DFT results

Crystal	System	Functional	Remark	C 1s XPS chemical shift vs. C bonded to 3 H and one C in gaseous Me2Al(OiPr) [eV]
low-cristobalite SiO2 (101) facet terminated by single silanols at 4.9/nm²	C atom (in C3H7AlO; bonded to 3 H and C; one of 2 alike) of the adsorbed product of the step O-AlMe(OiPr)* + H → O-Al(OiPr)* + CH4 (earlier: AlMe2(OiPr) monomer binds at O-H and loses Me as CH4), coverage 0.61 per nm²	PBEsol ΔSCF on r²SCAN+rVV10 geometries	not checked against measurements; the product may have lower forms	-0.39